orthorhombic Hf₀.₅Zr₀.₅O₂ film between (001)-oriented tungsten electrodes, with 6.0 extra oxygen atoms per square nanometer, W atom (bonded to 1 H at 1.87 Å, 2 O at 2.03 to 2.08 Å and 6 W at 2.72 to 3.27 Å; bonded to the added H; in the electrode's outer plane that the polarization points away from) at interstitial H (0.9 Å outside the electrode's outer plane that the polarization points away from) in a stack; r²SCAN ΔSCF (remark: atoms' shifts narrowly missed their lab check; one small model of the interface; the stack has a lower, rebuilt form); core-level W 4f binding-energy shift (relative to the same atom without the defect): 0.16 eV
molybdenite (MoS₂) [P6₃/mmc], S vacancy complexed with a W atom occupying a Mo lattice site (V_S–W_Mo), 2H polytype, at the measured lattice, charge 0, atom: W with 5 S at 2.36 to 2.39 Å, part of the defect; r²SCAN ΔSCF (remark: such values missed their lab check, which had only other elements); core-level W 4f binding-energy shift (relative to W on Mo's site at charge 0): -0.11 eV; initial-state part of the W 4f shift (relative to W on Mo's site at charge 0): -0.02 eV; final-state (screening) part of the W 4f shift (relative to W on Mo's site at charge 0): -0.09 eV
HfZrO4 [Pc], W on Hf's site next to a vacancy of O, polar orthorhombic phase, Hf and Zr in alternate (001) planes, charge -2, on the O site with 2 Zr at 2.04 to 2.16 Å and 1 Hf at 2.13 Å, atom: W with 5 O at 2.04 to 2.36 Å and 1 Zr at 2.70 Å, part of the defect; PBEsol ΔSCF on r²SCAN geometries (remark: such values missed their lab check, which had only other elements); core-level W 4f binding-energy shift (relative to W on Hf's site at charge +2): -4.78 eV
amorphous HfO2 on monolayer WSe2, W atom (bonded to 1 H at 1.69 Å and 5 Se at 2.51 to 2.54 Å; bonded to the added H; 3.1 Å into the monolayer WSe2 from the other interface) at a Se vacancy with added 2 H (charge 0; 2.0 Å into the monolayer WSe2 from the interface) in a stack; PBEsol ΔSCF on HSE06+D3(BJ) geometries (remark: atoms' shifts narrowly missed their lab check; one small model of the interface); core-level W 4f binding-energy shift (relative to the same atom without the defect): -0.38 eV; initial-state part of the W 4f shift (relative to the same atom without the defect): -0.43 eV; final-state (screening) part of the W 4f shift (relative to the same atom without the defect): 0.05 eV
amorphous Al2O3 between W(110) electrodes with 6.2 more O per nm², W atom (bonded to 2 O at 2.06 to 2.14 Å, 1 N at 2.13 Å and 6 W at 2.69 to 3.24 Å; bonded to the added N; in the electrode's outer plane) at N on O's site (1.2 Å outside the electrode's outer plane) in a stack; PBEsol ΔSCF on r²SCAN geometries (remark: atoms' shifts narrowly missed their lab check; one small model of the interface; the stack has a lower, rebuilt form); core-level W 4f binding-energy shift (relative to the same atom without the defect): -0.09 eV; initial-state part of the W 4f shift (relative to the same atom without the defect): -0.11 eV; final-state (screening) part of the W 4f shift (relative to the same atom without the defect): 0.02 eV